| Crystal | System | Functional | Remark | Result |
|---|---|---|---|---|
| P42/nmc tetragonal HfO2 containing 12.5% titanium on the metal sites | clamped to the polar phase's (001) plane at 0% biaxial strain, in its own lowest orientation, one quasi-random Hf28Ti4O64 cell | r2SCAN | the same calculation in r2SCAN+rVV10 missed its lab check; the tetragonal cell is distorted, and is tetragonal only on average | mean static permittivity (at fixed strain) 37.6; static permittivity normal to the film (at fixed strain, with its fourfold axis in the film's plane) 47.5; lowest principal static permittivity (at fixed strain) 18.2; middle principal static permittivity (at fixed strain) 44.3; highest principal static permittivity (at fixed strain) 50.4 |
| polar orthorhombic (Pca21) Hf0.5Zr0.5O2 with Al on 6.25% of the cation sites, compensating vacancies on 1.56% of the O sites and uncompensated vacancies on 3.12% of the O sites | stress-free, one quasi-random Hf15Zr15Al2O61 cell | r²SCAN+rVV10 | not checked against measurements | mean static permittivity (at fixed strain) 24.4; mean optical permittivity 5.17; static permittivity along the long axis a (at fixed strain) 20.9; static permittivity along b (at fixed strain) 25.7; static permittivity along the polar axis c (at fixed strain) 26.6 |
| charge-compensated La-doped tetragonal Hf0.5Zr0.5O2 (P42/nmc) with La on 12.5% of cation sites and vacancies on 3.12% of O sites | clamped to the polar phase's (001) plane at +2% biaxial strain, in its own lowest orientation, one quasi-random Hf14Zr14La4O62 cell | r²SCAN+rVV10 | this method missed its lab check; the tetragonal cell is distorted, and is tetragonal only on average | mean static permittivity (at fixed strain) 34.5; static permittivity normal to the film (at fixed strain, with its fourfold axis in the film's plane) 36.7; lowest principal static permittivity (at fixed strain) 30.1; middle principal static permittivity (at fixed strain) 34.1; highest principal static permittivity (at fixed strain) 39.4 |
| SrZrO3 with the perovskite structure | (110) film at 0% biaxial strain, space group P-1, pseudocubic axes a ≤ b, single domain at 0 K and fixed strain | PBEsol | not checked against measurements | mean static permittivity 37.3; static permittivity normal to the film 38.2; static permittivity along a 40.0; static permittivity along b 36.0; static permittivity along c 35.8 |
| charge-compensated Ca-doped tetragonal Hf0.5Zr0.5O2 (P42/nmc) with Ca on 6.25% of cation sites and vacancies on 3.12% of O sites | clamped to the polar phase's (001) plane at +2% biaxial strain, in its own lowest orientation, one quasi-random Hf15Zr15Ca2O62 cell | r²SCAN+rVV10 | this method missed its lab check; the tetragonal cell is distorted, and is tetragonal only on average | mean static permittivity (at fixed strain) 33.2; static permittivity normal to the film (at fixed strain, with its fourfold axis in the film's plane) 39.7; lowest principal static permittivity (at fixed strain) 24.1; middle principal static permittivity (at fixed strain) 31.6; highest principal static permittivity (at fixed strain) 44.0 |
| Dy-substituted anatase TiO2 with 2 Dy on the Ti sublattice and 1 vacancy on the O sublattice per 8 f.u. | lowest arrangement found, stress-free, space group P1, the ideal anatase cell's axes a ≤ b, single domain at 0 K and fixed strain | LDA | the same calculation in r2SCAN+rVV10 missed its lab check; the anatase cell is probably only metastable; the anatase cell is partly reconstructed | mean static permittivity 20.0; static permittivity along a 16.4; static permittivity along b 23.5; static permittivity along c 20.1 |
| charge-compensated Zn-doped tetragonal ZrO2 (P42/nmc) with Zn on 3.12% of cation sites and vacancies on 1.56% of O sites | clamped to the polar phase's (001) plane at -2% biaxial strain, in its own lowest orientation, one quasi-random Zr31ZnO63 cell | r2SCAN | the same calculation in r2SCAN+rVV10 missed its lab check | mean static permittivity (at fixed strain) 51.2; static permittivity normal to the film (at fixed strain, with its fourfold axis along the film's normal) 18.6; lowest principal static permittivity (at fixed strain) 18.6; middle principal static permittivity (at fixed strain) 58.8; highest principal static permittivity (at fixed strain) 76.3 |
| Mn-doped monoclinic ZrO2 (P21/c) with Mn on 6.25% of cation sites and charge-compensating vacancies on 3.12% of O sites | stress-free, one quasi-random Zr30Mn2O62 cell | PBEsol | - | mean static permittivity (at fixed strain) 20.4; lowest principal static permittivity (at fixed strain) 17.3; middle principal static permittivity (at fixed strain) 21.2; highest principal static permittivity (at fixed strain) 22.6 |
| 8-formula-unit perovskite SrTiO3 cell containing 1 Y and 1 Ta in place of Ti atoms | lowest arrangement found, stress-free, space group P1, pseudocubic axes a ≤ b ≤ c, single domain at 0 K and fixed strain | LDA | the same calculation in r2SCAN+rVV10 missed its lab check; the cell is polar, so this may be a frozen ferroelectric's response; omits the quantum motion that keeps real SrTiO3 non-polar | mean static permittivity 68.3; static permittivity along a 80.7; static permittivity along b 77.5; static permittivity along c 46.6 |
| superlattice of alternating rutile TiO2 and ZrO2 layers in the (100) orientation | 3 and 1 cation planes in turn, stress-free, space group P2, the ideal rutile cell's axes, single domain at 0 K and fixed strain | PBEsol | the same calculation in r2SCAN+rVV10 missed its lab check; the cell is polar, so this may be a frozen ferroelectric's response; undoped rutile TiO2 comes out much too soft | mean static permittivity 71.6; static permittivity normal to the layers 71.4; static permittivity along a 71.4; static permittivity along b 78.2; static permittivity along c 65.2 |
| TiO2 (rutile) | (101) film clamped to the lattice of SnO2, space group Pc, the ideal rutile cell's axes, single domain at 0 K and fixed strain | LDA | the same calculation in r2SCAN+rVV10 missed its lab check; the cell is polar, so this may be a frozen ferroelectric's response; undoped rutile TiO2 comes out much too soft | mean static permittivity 99.9; static permittivity normal to the film 191; static permittivity along a 94.2; static permittivity along b 60.4; static permittivity along c 145 |
| P21/c Hf0.5Zr0.5O2 | clamped to the polar phase's (011) plane at -2% biaxial strain, in its own lowest orientation, one quasi-random Hf16Zr16O64 cell | r2SCAN | not checked against measurements | mean static permittivity (at fixed strain) 21.2; static permittivity normal to the film (at fixed strain, with its long axis at about 45° to the film's normal, its twofold axis in the film's plane and the normal within its acute angle) 18.6; mean optical permittivity 4.69; lowest principal static permittivity (at fixed strain) 16.3; middle principal static permittivity (at fixed strain) 21.7; highest principal static permittivity (at fixed strain) 25.6 |
| tetragonal Hf0.5Zr0.5O2 (P42/nmc) whose O sites are 1.56% vacant, uncompensated | clamped to the polar phase's (001) plane at -2% biaxial strain, in its own lowest orientation, one quasi-random Hf16Zr16O63 cell | LDA | the same calculation in r2SCAN+rVV10 missed its lab check; functionals disagree widely | mean static permittivity (at fixed strain) 46.3; static permittivity normal to the film (at fixed strain, with its fourfold axis along the film's normal) 19.0; lowest principal static permittivity (at fixed strain) 19.0; middle principal static permittivity (at fixed strain) 52.6; highest principal static permittivity (at fixed strain) 67.3 |
| oxygen-deficient Ga-doped rutile TiO2 (2 Ti-site Ga and 1 O vacancy in 8 f.u.) | lowest arrangement found, (110) film clamped to the lattice of RuO2, space group P1, the ideal rutile cell's axes a ≤ b, single domain at 0 K and fixed strain | PBEsol | the same calculation in r2SCAN+rVV10 missed its lab check; for one orientation of the dopants; the cell is polar, so this may be a frozen ferroelectric's response; undoped rutile TiO2 comes out much too soft | mean static permittivity 73.3; static permittivity normal to the film 81.5; static permittivity along a 60.9; static permittivity along b 84.3; static permittivity along c 74.8 |
| Cr-doped monoclinic ZrO2 (P21/c) with Cr on 12.5% of cation sites and charge-compensating vacancies on 3.12% of O sites | stress-free, one quasi-random Zr28Cr4O62 cell | HSE06 | - | mean static permittivity (at fixed strain) 18.6; lowest principal static permittivity (at fixed strain) 15.8; middle principal static permittivity (at fixed strain) 19.3; highest principal static permittivity (at fixed strain) 20.7 |
| t-phase (P42/nmc) ZrO2 with 12.5% Si substitution on the cation sublattice in a clustered, adjacent-site configuration | stress-free, Zr28Si4O64 cell | LDA | the same calculation in r2SCAN+rVV10 missed its lab check; the tetragonal cell is distorted, and is tetragonal only on average | mean static permittivity (at fixed strain) 30.0; lowest principal static permittivity (at fixed strain) 22.2; middle principal static permittivity (at fixed strain) 32.5; highest principal static permittivity (at fixed strain) 35.4 |